Calculated properties

Calculations on the (100) surface of AgCd2GaS4 (I-42m) (5.7 Å film) with DFT (r2SCAN) yield a calculated E_gap of 1.9 eV. In experiments on bulk AgCd2GaS4 (orthorhombic, Pmn21), the optical gap is 2.15 eV (300 K).